Si0.75Ge0.25(001)/SiO2 interface with Si0.75Ge0.25 pseudomorphically strained to Si, Si dangling bond (backed by two Si and one Ge, a model of the Pb1 centre) near the interface, 1.0 Å into the Si0.75Ge0.25 from interface 1, total charge +1, reaction: Si-F → bare Si + F in a nearby bond by DFT (r2SCAN) (remark: one path at one site in one model; the bonds that change differ from those named; the products have a lower arrangement; not checked against measurements) => reverse reaction barrier 0.08 eV
monoclinic HfO2 [P21/c], Sn on Hf's site next to Y on Hf's site, charge +1, spin 1, about C1 symmetry, nucleus: Hf with 7 O at 2.01 to 2.34 Å, 3.8 Å from the atom with the most spin by PBEsol on HSE06 geometries (remark: the isotropic part lacks core polarization) => A_iso(¹⁷⁷Hf) -8.84 MHz, dipolar ¹⁷⁷Hf hyperfine coupling constant T (A∥ = a_iso + 2T) 0.68 MHz
hexagonal NbN (niobium nitride) [P-6m2], vacancy-mediated Au diffusion, substituting for N, as a complex with a vacant N site by DFT (r2SCAN) (remark: not checked against measurements; the host rearranges differently round the pair and the lone vacancy) => Eb(solute–vacancy), with Eb > 0 for attraction 0.89 eV
wurtzite beryllium oxide, F–H defect pair (F_{O}–H_{i}), charge -2, Cs symmetry, local vibrational mode: the highest of 3 by DFT (r2SCAN) => vibrational frequency in the harmonic approximation 2060 cm-1, harmonic wavenumber for a supercell of 104 lattice sites with single-k-point sampling 2057 cm-1, harmonic wavenumber with deuterium substituted for the hydrogen atom of the defect 1484 cm-1
uncovered (0001) face of cobalt, surface Co atom (bonded to 9 Co, and to C of the adsorbate; 0.1 Å above the adsorbate-free surface's top heavy atom; one of 3 alike) beside reacted AlHMe2 (split into CH3Al (on Co), H (on Co) and CH3 (on Co)), surface coverage 1.19 nm⁻² by RPBE ΔSCF on r²SCAN+rVV10 geometries (remark: its lab check passed, but had no case like this; other products may be lower; about the mean of a spin-split line) => Co 2p3/2 binding energy shift relative to the substrate peak -0.11 eV
Ge(100)-(2×1):H with one H per dimer atom, etch step (*Ge)Ge(OH)3 + HF(g) → *GeH + GeF(OH)3(g) (HF breaking the last Ge-Ge back bond; once the site has reacted with 2 H2O), 1.28 nm² supercell by r²SCAN+rVV10 (remark: this method missed its lab check on barriers; may include the relief of strain in an etched pit) => reverse activation barrier with respect to the adsorbed final state 1.71 eV
bare (001)-oriented monoclinic ZrO2 surface, ordered monolayer of the amine C8H19N (R-NH2 → RNH2*, R = octyl) by r²SCAN+rVV10 on rev-vdW-DF2 geometries (remark: not checked against measurements; the surface may rebuild to a lower form; a small difference, which magnifies errors; at one density or more, includes a rearrangement of the surface) => grafting energy per additional molecule between grafting densities of 2.48 and 3.73 nm⁻² (negative = favourable) -1.9 eV
Al/Ru-terminated RuAl(110) with adsorbed Al(CH3)2Cl2 by rev-vdW-DF2 (remark: a bond is so stretched that an adsorbate may be little more than its pieces; some starts fell apart, so it may be short-lived) => q_Bader(ads) -0.53 e, work function shift on adsorption at 1 adsorbate per 1.01 nm² -0.08 eV, highest harmonic vibrational frequency of the adsorbate 3019 cm-1